{"compound": "Cu", "space_group": "#225", "system": "free-standing [100] NW (diameter 0.61 nm), 9 atoms in one repeat length", "method": "r²SCAN", "Fermi-level DOS per atom [states/(eV atom)]": 0.586}